- Lu3Ru2Ge3 (space group Cmcm, #63), structure optimized with r2SCAN, axes chosen so that c > b > a: HSE06 + Boltzmann transport with a constant mean free path (remark: the same calculation in r2SCAN missed its lab check; so anisotropic that a polycrystal's value can lie far from the mean) ordinary RH (B ∥ a, B → 0, 295 K) 0.466 ×10⁻¹⁰ m³/C, initial slope dρ_H/dB of the ordinary Hall resistivity for B ∥ b at 295 K (negative if electron-like) 6.78 ×10⁻¹⁰ m³/C, low-field ordinary Hall coefficient RH at 295 K for B ∥ c 8.56 ×10⁻¹⁰ m³/C, low-field ordinary Hall constant at 295 K, averaged over field directions (positive if hole-like) 5.27 ×10⁻¹⁰ m³/C
- HBr on unpassivated CoSi2(111), Si-Co-Si trilayer-terminated, coverage 0.91 per nm², reacted: split into Br (on Co and Si) and H (on Co), 1 Br-H bond opened: vdW-DF2 (remark: not checked against measurements; other products may be lower) reactive adsorption energy E_ads vs. gas-phase adsorbate (more negative = stronger binding) -1.13 eV
- gallium zinc oxide (amorphous, 5 Ga per 1 Zn), O atom (bonded to 3 Ga and 1 Zn at 1.84 to 2.29 Å), pristine, quenched model 2: r2SCAN with semicore states (remark: such values missed their lab check; a learned potential made the glass; the sign means little, as η is near 1) NQCC C_Q for ¹⁷O 3.56 MHz
- interstitial chromium within the layer of free-standing single-layer 2H-MoTe2: HSE (remark: not checked against measurements) binding energy of the free neutral atom to the sheet (positive if bound) 1.06 eV
- two-atom system of uncharged Ca and I in free space, state: lowest found, energy reference: free atoms: scalar-relativistic r2SCAN (remark: not checked against measurements) interatomic potential at 0.6 Å 1044.5 eV, interatomic potential at 0.7 Å 624.8 eV, interatomic potential at 0.8 Å 400.8 eV, interatomic potential at 0.9 Å 269.2 eV, interatomic potential at 1 Å 185.8 eV, interatomic potential at 1.1 Å 128.6 eV
- amorphous InGaZnO4 with a low mass density of 4.75 g cm⁻³, Zn atom (bonded to 4 O; 3.52 Å from the defect) at an O vacancy (charge +2; the missing O was bonded to 1 In, 1 Ga and 1 Zn; nearest metals Zn at 1.7 Å, In at 2.3 Å, Ga at 2.3 Å, Ga at 3.3 Å and Zn at 3.5 Å): r²SCAN (remark: such values missed their lab check; a learned potential made the glass) ⁶⁷Zn quadrupolar coupling constant C_Q -31.5 MHz, quadrupolar asymmetry parameter ηQ 0.49
- I2 adsorbed on Si-terminated MnP-type RhSi(011) (axes b < a < c): r2SCAN+rVV10//rev-vdW-DF2 (remark: the same calculation in rev-vdW-DF2 missed its lab check on binding energies; some starts fell apart, so it may be short-lived) adsorption free energy in the harmonic approximation at 200 °C and 10 Pa -0.09 eV, adsorption free energy in the harmonic approximation at 300 °C and 10 Pa 0.15 eV, adsorption free energy in the harmonic approximation at 400 °C and 10 Pa 0.37 eV
- Al (space group Fm-3m, #225), tensile loading in the [111] direction, uniaxial stress state: r²SCAN minimum phonon frequency over q-points commensurate with a small supercell at a tensile strain of 12.5% (excluding acoustic modes at Γ, imaginary given as negative) 2.22 THz, minimum phonon frequency over q-points commensurate with a small supercell at a tensile strain of 15% (excluding acoustic modes at Γ, imaginary given as negative) 1.36 THz
- Ru at the Σ9 (221)[1-10] symmetric tilt grain boundary in bcc Mo, most stable site, one solute atom per 0.89 nm²: r²SCAN distance from the Ru solute to the nearest Mo atom 2.40 angstrom, net Bader charge of the Ru solute -0.98 e, Voronoi cell volume of the Ru solute 14.6 Å^3
- Si(001)-(2×1):Cl surface with SB steps of the rebonded type, bare only at the reaction site, reaction Cl* + H* → HCl(g) (recombinative desorption) at two neighbouring rebonded atoms at a step's foot (Ge-Cl and Ge-H), in-plane supercell area 4.73 nm²: HSE06-D3(BJ)//r2SCAN+rVV10 with a CCSD(T) cluster correction (remark: not checked against measurements; a state with two lone dangling bonds may have a lower, spin-polarized form) ΔE_rxn (adsorbed products, before desorption) 1.91 eV
- gas-phase reaction SeMe2 + H2O → SeMe(OH) + CH4: ωB97M-V//PBE0-D3(BJ) (remark: not checked against measurements) reaction enthalpy change, ΔH_rxn (298 K) 46.7 kJ/mol, reaction Gibbs free energy at 298 K and 1 bar 46 kJ/mol, reaction Gibbs free energy at 500 K and 1 bar 46 kJ/mol, reaction Gibbs free energy at 700 K and 1 bar 47 kJ/mol
- an isolated pair of neutral Sb and W atoms, lowest electronic state found, head-on collision, by centre-of-mass energy: scalar-relativistic ωB97M-V (remark: not checked against measurements; lacks spin-orbit coupling, which matters here) turning-point distance for a collision energy of 1 eV 2.009 angstrom, turning-point distance for a collision energy of 3 eV 1.927 angstrom, turning-point distance for a collision energy of 10 eV 1.762 angstrom, turning-point distance for a collision energy of 30 eV 1.542 angstrom, turning-point distance for a collision energy of 100 eV 1.253 angstrom
- beta-Si3N4, P–C defect pair (P(Si)–C(Si)), charge 0, C1 symmetry, local vibrational mode: the 2nd highest of 4, mostly of atoms other than the defect's P and C, in a phonon gap: PBEsol at r2SCAN's lattice (remark: its lab check passed, but had no case like this) harmonic vibrational frequency 824 cm^-1
- amorphous SiO2 with 4.1 OH per nm², Ta atom (in C10H31N5Ta; bonded to 5 N, and to O of the surface) of reacted Ta(NMe2)5 (turned into C10H31N5Ta (with H from the slab, on O)), coverage 0.69 per nm²: PBEsol ΔSCF on r2SCAN+rVV10 geometries (remark: not checked against measurements; one small patch, and a learned potential made the glass; the surface is metastable, as it has a lower form; other products may be lower; less sure for a transition metal in a compound) core-level Ta 4f7/2 binding-energy shift (relative to Ta bonded to 5 N in gaseous Ta(NMe2)5) 0.52 eV
- the gas-phase dissociation RuF3(NH2)⁺ → RuF2(NH2) + F⁺: ωB97M-V//ωB97X-D3(BJ) (remark: not checked against measurements; a ground state's spin is unsure) ΔE of dissociation at 0 K 11.12 eV
- LiAg2Ge (space group Fm-3m, #225): HSE (remark: not checked against measurements) product of bulk resistivity and electron mean free path, ρ₀λ, for constant mean free path 11.7 ×10⁻¹⁶ Ω m²
- Ti-substituted Hf0.5Zr0.5O2 with the tetragonal P42/nmc structure and an Ti cation fraction of 6.25%, polar-phase (001) in-plane lattice, ε∥ = +1%, this phase in its lowest-energy epitaxial orientation, single quasirandom Hf15Zr15Ti2O64 supercell: LDA (remark: not checked against measurements; the tetragonal cell is distorted, and is tetragonal only on average) tr(ε∞)/3 5.37
- unimolecular gas-phase decomposition of In(CF3) to In + CF3: ωB97M-V//ωB97X-D3(BJ) (remark: not checked against measurements) bond dissociation energy at 0 K 2.51 eV
- a free-standing (111) film of 3 cation layers cut from polar orthorhombic (Pca21) HfO2, polar axis c, 1×2 cell, with 1 × (O²⁻ added on the positive face and O²⁻ taken off on the negative face) per 90 Å² cell: HSE06 on r2SCAN+rVV10 geometries (remark: this method missed its lab check; the k-mesh can miss a band edge) bulk-referenced IP on the positive side of the polarization 8.21 eV, ionisation potential from the bulk valence band maximum at the negatively polarised face 7.98 eV
- Zn on Ga's site in free-standing monolayer GaTe: rev-vdW-DF2 (remark: not checked against measurements) formation energy when neutral (from hcp Zn and solid Ga) 0.68 eV
- Co at the Σ5 (210)[001] symmetric tilt grain boundary in fcc Rh, substituting for Rh, 3.1 solute atoms per nm²: LDA + Landauer transport (remark: the same calculation in r2SCAN missed its lab check on pure metals' clean boundaries; what a magnetic solute adds depends strongly on the functional; may not be converged) spin-up specific resistance 0.796 fΩ m², spin-down resistance-area product 0.749 fΩ m²
- cleavage of the Ge–Si bond by aqueous HF2⁻ in the Ge(SiH3)(OH)2-SiH3 cluster model of SiGe, explicit solvation by 3 further H2O, 1 mol dm⁻³ etchant, by an associative mechanism: r2SCAN-D4/SMD//B3LYP-D4 (remark: this method missed its lab check; the change with temperature is unreliable; ωB97M-V's barriers for Ge and SiGe are far above those from measured etch rates) decadic logarithm of the Eyring–Polanyi rate per bond in s⁻¹ at 80 °C with etchant at 1 mol dm⁻³ -7.2
- (Mg, V) co-doped layered hexagonal AlN with 16.7% Mg and 8.33% V on the cation sites, layers held flat, zero external stress, random alloy modelled by one Al36Mg8V4N48 SQS: r²SCAN (remark: not checked against measurements) a-axis lattice parameter 3.343 angstrom, cell length c 4.160 angstrom
- Cu (space group Fm-3m), free-standing 1.02 nm diameter [110] nanowire, 18 atoms per repeat, 300 K, current along the wire, by projection on atomic spheres: r²SCAN ballistic conductance fraction at undercoordinated sites 68.0 %
- Ge (space group P6_3/mmc, #194), substitutional B on the Ge site at the I3 (T2) (0001) stacking fault, defect charge -1, its bulk site taken as zero: PBEsol on rescaled r2SCAN geometries (VASP) (remark: not checked against measurements) site energy at 1.2 Å from the fault center (hexagonal stacking) -0.007 eV, site energy at 2.1 Å from the fault center (cubic stacking) -0.054 eV, site energy at 4.5 Å from the fault center (cubic stacking) -0.057 eV
- amorphous indium gallium zinc oxide with an atomic ratio of In:Ga:Zn = 1:2:1, mean spectrum of 8 random O atoms, sample 3, generated by quenching, no defect introduced, smeared by 1 eV, energy axis anchored to the peak position measured for ZnO: LAK with a full core hole on r2SCAN geometries (remark: not checked against measurements; a learned potential made the glass) O K-edge absorption cross section at the 1st of 2 peaks 1.03 Mb, X-ray absorption cross-section σ at the 2nd of 2 O K-edge peaks 0.72 Mb
- amorphous In-Ga oxide (In:Ga = 1:1), O atom (neighbours Ga at 1.88 Å (which has 4 O), Ga at 1.89 Å (4 O), In at 2.08 Å (5 O); 2.37 Å from the defect) at interstitial H (charge -1; as H on metal; nearest metals Ga at 1.7 Å, Ga at 2.2 Å, In at 2.3 Å, In at 2.9 Å and Ga at 3.1 Å): LAK ΔSCF on r2SCAN geometries (remark: not checked against measurements; a learned potential made the glass; usually not the lowest form at this charge; includes a lasting rearrangement of the glass; without the cell's charged background, about 0.2 eV higher per unit of positive charge) O 1s chemical shift in binding energy, referenced to the average of all O sites in the defect-free film -0.30 eV
- otherwise H-covered Si(001) with a (2×1) reconstruction, reaction AsH2* + H* → AsH* + H2(g) (elimination from an adsorbed fragment; the group's H leaves with the other site's H, and its As atom bonds to that site) at the two atoms of one dimer (Si-AsH2 and Si-H), in-plane supercell area 2.36 nm²: HSE06-D3(BJ)//r2SCAN+rVV10 (remark: not checked against measurements) ΔE_rxn (separated products) 1.00 eV, ΔE_rxn (adsorbed products, before desorption) 0.91 eV, desorption energy E_des (gaseous product) 0.09 eV
- thermal ALD of RhAl on Al/Rh-terminated RhAl(110) using RhF6 and then Al(CH3)3, doses: 10 Pa for 2 s then 100 Pa for 10 s, with 5 s purges: a mean-field microkinetic model on rev-vdW-DF2 (worse than guessing on published processes) (remark: this model missed its lab check; saturation is unsure, as dense layers rebuild the surface; by-products leave only because the model's crowding weakens their binding; self-limited growth, off the film's composition, with solid C favoured; the outcome rests on a by-product's vapour pressure, which is very unsure) net per-cycle Al growth at 400 °C 0.025 atoms/nm², net per-cycle Rh growth at 400 °C 2.1 atoms/nm²
- pseudomorphic Cu on bare TiN(100), 2 monolayers: r2SCAN+rVV10 E_vac − EF 4.01 eV, shortest bond from the contact layer to a substrate N atom 1.95 angstrom, average Bader charge of the first-layer atoms 0.01 e, size of the outermost atomic layer's Hirshfeld spin moment, per atom 0.00 μB, d-band center of the topmost atomic layer (EF = 0) -2.35 eV
- indium zinc oxide (amorphous, 1 In per 3 Zn), O atom (neighbours Zn at 1.86 Å (which has 4 O), Zn at 1.90 Å (4 O), Zn at 1.92 Å (4 O); 3.65 Å from the defect) at interstitial H (charge -1; as H on metal; nearest metals Zn at 1.7 Å, Zn at 1.7 Å, Zn at 2.5 Å, Zn at 2.7 Å and Zn at 2.8 Å): HSE06 ΔSCF on r2SCAN geometries (remark: not checked against measurements; a learned potential made the glass; usually not the lowest form at this charge; without the cell's charged background, about 0.2 eV higher per unit of positive charge) O 1s chemical shift in binding energy, referenced to the average of all O sites in the defect-free film -0.97 eV
- indium gallium oxide (amorphous, 1 In per 5 Ga), Ga atom (neighbours O at 1.82, 1.90, 1.97 and 1.98 Å; H at 1.74 Å; nearest metal Ga at 2.79 Å; 1.74 Å from the defect) at interstitial H (charge -1; as H on metal; nearest metals Ga at 1.7 Å, In at 2.0 Å, Ga at 3.1 Å, Ga at 3.2 Å and Ga at 3.2 Å): LAK on r2SCAN geometries (remark: such values missed their lab check; a learned potential made the glass; usually not the lowest form at this charge; includes a lasting rearrangement of the glass) ⁷¹Ga quadrupolar coupling constant C_Q -6.3 MHz, quadrupolar asymmetry parameter ηQ 0.52